Calculations on 2L HfS$_{2}$ with parallel AbC BcA stacking (site letters run upward through the stack, cations lowercase and anions uppercase) with r2SCAN+rVV10 (remark: not checked against measurements) yield an interlayer sliding energy measured from the AbC AbC registry of 19.83 meV per unit cell.
Calculations on a parallel bilayer of HfS2 on ZrS2 in AbC CaB stacking (atomic planes listed from the bottom, A/B/C for anions, layers strained to share one in-plane unit cell) with DFT (LDA) (remark: not checked against measurements) yield an interlayer sliding energy measured from the AbC AbC registry of 70.25 meV per unit cell, an interlayer separation measured between the facing planes of atoms of 3.339 Å and a Δφ (electrostatic potential in vacuum, above minus below) of 48.5 mV.
With r2SCAN+rVV10, we obtain for a parallel bilayer of SnSe2 on ZrSe2 with its upper layer shifted 5/6 of the cell's long diagonal from AbC CaB stacking (sites lettered from the bottom, anions in capitals, strained to a common lattice, AbC AbC is at 1/3) (remark: not checked against measurements) an interlayer sliding energy measured from the AbC AbC registry of 55.92 meV per unit cell, an interlayer separation measured between the facing planes of atoms of 3.504 Å and a Δφ (electrostatic potential in vacuum, above minus below) of 58.9 mV.
With r2SCAN+rVV10, we obtain for a parallel bilayer of PtS2 midway between AbC AbC and AbC BcA stacking (sites lettered from the bottom, anions in capitals) (remark: not checked against measurements) an interlayer sliding energy measured from the AbC AbC registry of 32.43 meV per unit cell and an interlayer separation measured between the facing planes of atoms of 3.096 Å.
With rev-vdW-DF2, we obtain for a parallel bilayer of PtSe2 midway between AbC AbC and AbC BcA stacking (site letters run upward through the stack, cations lowercase and anions uppercase) (remark: not checked against measurements; sensitive to the choice of valence shells) an interlayer sliding energy measured from the AbC AbC registry of 60.06 meV per unit cell and an interlayer separation measured between the facing planes of atoms of 3.030 Å.
With DFT (LDA), we obtain for a parallel bilayer of SnS2 on ZrS2 in AbC CaB stacking (atomic planes listed from the bottom, A/B/C for anions, layers strained to share one in-plane unit cell) (remark: not checked against measurements) an interlayer sliding energy measured from the AbC AbC registry of 75.86 meV per unit cell, an interlayer separation measured between the facing planes of atoms of 3.443 Å and a Δφ (electrostatic potential in vacuum, above minus below) of 179.2 mV.
With HSE06-D3(BJ) on r2SCAN+rVV10 geometries, we obtain for a parallel bilayer of PtS2 on HfS2 midway between AbC AbC and AbC BcA stacking (atomic planes listed from the bottom, A/B/C for anions, layers strained to share one in-plane unit cell) (remark: not checked against measurements; sensitive to the layer spacing, which this method didn't relax) an interlayer sliding energy measured from the AbC AbC registry of 45.54 meV per unit cell.
With HSE06-D3(BJ) on r2SCAN+rVV10 geometries, we obtain for a parallel bilayer of HfSe2 midway between AbC AbC and AbC BcA stacking (sites lettered from the bottom, anions in capitals) (remark: not checked against measurements; sensitive to the layer spacing, which this method didn't relax) an interlayer sliding energy measured from the AbC AbC registry of 43.10 meV per unit cell.